{"formula": "InGeO3", "sg": "P-31m", "case": "(10-10) surface, 13.9 Å thick layer", "xc": "DFT (r2SCAN)", "surface energy [J/m2]": 1.15}
{"formula": "Ga3Al3P4As2", "sg": "Pm", "xc": "DFT (r2SCAN)", "unit-cell edge length a [Å]": 6.779, "b lattice parameter [Å]": 3.915, "length of lattice vector c [Å]": 9.578}
{"formula": "ordered Hg0.125Zn0.875S0.75Se0.25", "sg": "P3m1", "case": "neutral zinc vacancy defect (Vac_Zn) (site 6 of 7), 48-atom supercell, referenced to the pure elements", "xc": "DFT (PBEsol)", "energy of formation [eV]": 3.37}
{"formula": "ordered Sc0.5In0.25Al0.25N", "sg": "P4mm", "case": "(110) surface, 11.1 Å thick layer", "xc": "DFT (r2SCAN)", "IP [eV]": 4.03}